DFT results

With SCAN, we obtain for TiTaNbAl9 (Fmm2, No. 42) a density of states within about 0.4 eV of the Fermi energy of 0.258 states/eV per atom.
Calculations on ordered Ti0.5Zr0.5Si2 (Pm, No. 6) with GGA-PBE yield a density of states within about 0.4 eV of the Fermi energy of 0.270 states/eV per atom.